{"compound": "gaseous MoCl5(NH2)", "system": "name: amidopentachloromolybdenum", "method": "ωB97X-D3(BJ)", "shortest central atom–ligand distance d(Mo–Cl) [Å]": 2.285, "longest centre–ligand distance r_max(Mo–Cl) [Å]": 2.305, "Mo-N internuclear distance [Å]": 1.906, "minimum Cl-Mo-Cl angle [degrees]": 85, "largest Cl–Mo–Cl bond angle [degrees]": 162, "Cl-Mo-N bond angle (min.) [degrees]": 77}